According to transition-state theory on r2SCAN+rVV10, the reaction [C2H5S]* + HfCl4 → Cl* + [C2H5S]HfCl3 at a full inhibitor layer of ethanethiol (bound by EtSH + OH* → C2H5S* + H2O; 3.3 per nm²), less one molecule per cell, on amorphous HfO2 with 6.7 OH per nm² (1.19 nm² cell, gas at 10 Pa) (remark: not checked against measurements; from a constrained structure, not a true saddle; in the adsorbed product the ligand only bridges to the surface; one patch of a glass that a learned potential made; the true top may be higher; with estimated vibrations) has a lg(k_rev/s⁻¹), T = 250 °C of 7.5.

At the transition-state theory on r2SCAN+rVV10 level, the reaction pyridine → C5H5N(H)* (in which the surface's O-H bond parts, with what it took from the surface in brackets) on amorphous Ta2O5 with 4.7 OH per nm² (1.27 nm² cell, gas at 10 Pa) (remark: this method missed its lab check on sticking probabilities; from a constrained structure, not a true saddle; one patch of a glass that a learned potential made; the product isn't quite the equation's; the slab has a lower form; with estimated vibrations) shows a lg(k_rev/s⁻¹), T = 250 °C of 12.4.

At the transition-state theory on optB88-vdW//r2SCAN+rVV10 level, the reaction Mo(NtBu)2(NMe2)2 → Mo(NtBu)2(NMe2)* + NMe2* (Mo(NtBu)2(NMe2)2 = bis(tert-butylimido)bis(dimethylamido)molybdenum) at a full inhibitor layer of pyridine (bound by pyridine → C5H4N* + ½ H2; 4.6 per nm²), less one molecule per cell, on bare (110) face of molybdenum (1.54 nm² cell, gas at 10 Pa) (remark: not checked against measurements; from a constrained structure, not a true saddle; the top may be a constrained point on the way into the layer; with estimated vibrations) shows a lg(k_rev/s⁻¹), T = 250 °C of -1.1 and a base-10 logarithm of the reactive sticking coefficient, 250 °C of -22.0.

According to transition-state theory on rev-vdW-DF2//r2SCAN+rVV10, the reaction C2H5O* + H2 → EtOH + H* at a full inhibitor layer of ethanol (bound by EtOH → C2H5O* + ½ H2; 5.7 per nm²) on bare Ru(0001) (1.57 nm² cell, gas at 10 Pa) (remark: r2SCAN+rVV10 missed its lab check on layers' densities and losses; a barrierless path may exist; a higher saddle may lie on the way) has a lg(k_rev/s⁻¹), T = 250 °C of 7.7 and a base-10 logarithm of the reactive sticking coefficient, 250 °C of -3.4.

At the transition-state theory on HSE06-D3(BJ)//r2SCAN+rVV10 level, the reaction O-H* + Ru(C6H6)(chd) → O-Ru(C6H6)(chd·H)* (Ru(C6H6)(chd) = (benzene)(1,3-cyclohexadiene)ruthenium) on OH-terminated amorphous Al2O3 (7.2 OH nm⁻²) (1.11 nm² cell, gas at 10 Pa) (remark: r2SCAN+rVV10 missed its lab check on sticking probabilities; a lower path may exist; one patch of a glass that a learned potential made; other bonds change too; the slab has a lower form) shows a lg(k_rev/s⁻¹), T = 250 °C of 6.1.

According to transition-state theory on r2SCAN+rVV10, the reaction N-H* + SiCl4 → N-SiCl3* + HCl on non-crystalline Si3N4 with 4.3 surface NH2 and 4.3 surface NH per square nanometer (1.16 nm² cell, gas at 10 Pa) (remark: this method missed its lab check on sticking probabilities; its edge-sharing tetrahedra may be unusually reactive; one patch of a glass that a learned potential made; the adsorbed by-product has given its proton to another atom; the slab has a lower form) has a lg(k_rev/s⁻¹), T = 250 °C of -1.3.

At the transition-state theory on r2SCAN+rVV10 level, the reaction Mo(NMe2)4 → C8H23MoN4* + H* (by C-H scission, on the surface's metal atoms; Mo(NMe2)4 = tetrakis(dimethylamido)molybdenum) at a full inhibitor layer of bis(dimethylamino)dimethylsilane (bound by SiMe2(NMe2)2 → SiC4H12N* + C2H6N*; 1.1 per nm²) on pristine TiN(100) (1.78 nm² cell, gas at 10 Pa) (remark: not checked against measurements; its electronic state is in doubt; other bonds change too; with estimated vibrations) shows a lg(k_rev/s⁻¹), T = 250 °C of 2.3.

At the transition-state theory on r2SCAN+rVV10 level, the reaction Ru(tmm)(CO)3 → Ru(tmm)(CO)2* + CO* (Ru(tmm)(CO)3 = tricarbonyl(trimethylenemethane)ruthenium) at a full inhibitor layer of hexafluoroacetylacetone (enol) (bound by Hhfac → C5HO2F6* + ½ H2; 2.7 per nm²) on bare (111) face of copper (1.48 nm² cell, gas at 10 Pa) (remark: not checked against measurements; a higher saddle may lie on the way; a product has no bond to the surface, and might desorb; from a constrained structure, not a true saddle; the inhibitors move aside, over an unknown barrier; with estimated vibrations) shows a lg(k_rev/s⁻¹), T = 250 °C of 6.2.

According to transition-state theory on ωB97M-V//r2SCAN+rVV10, the reaction O-H* + Hf(OiPr)4 → O-Hf(OiPr)3* + iPrOH (Hf(OiPr)4 = tetraisopropoxohafnium) at a full inhibitor layer of (dimethylamino)trimethylsilane (bound by SiMe3(NMe2) + H* → SiC3H9* + C2H7N; 2.8 per nm²), less one molecule per cell, on OH-terminated amorphous SiO2 (4.1 OH nm⁻²) (1.45 nm² cell, gas at 10 Pa) (remark: not checked against measurements; from a constrained structure, not a true saddle; one patch of a glass that a learned potential made; the slab has a lower form; with estimated vibrations) has a lg(k_rev/s⁻¹), T = 250 °C of 5.3 and a base-10 logarithm of the reactive sticking coefficient, 250 °C of -0.9.

According to transition-state theory on optB88-vdW//r2SCAN+rVV10, the reaction [C5H14NSi]* + SiH2I2 → I* + [C5H14NSi]SiH2I* at a full inhibitor layer of (dimethylamino)trimethylsilane (bound by SiMe3(NMe2) → SiC5H14N* + ½ H2; 2.0 per nm²) on bare W(110) (1.48 nm² cell, gas at 10 Pa) (remark: not checked against measurements; a product has no bond to the surface, and might desorb; other bonds change too; with estimated vibrations) has a lg(k_rev/s⁻¹), T = 400 °C of -2.9.

According to transition-state theory on rev-vdW-DF2//r2SCAN+rVV10, the reaction O-H* + HfCp(NMe2)3 → O-Hf(C5H5)(NMe2)2* + HNMe2 (HfCp(NMe2)3 = (cyclopentadienyl)tris(dimethylamido)hafnium) on hydroxylated monoclinic ZrO2(-111), with 4.5 bridging OH per nm² (1.33 nm² cell, gas at 10 Pa) (remark: this method missed its lab check on sticking probabilities; a lower, reacted state exists) has a lg(k_rev/s⁻¹), T = 250 °C of -10.7 and a base-10 logarithm of the reactive sticking coefficient, 250 °C of -2.4.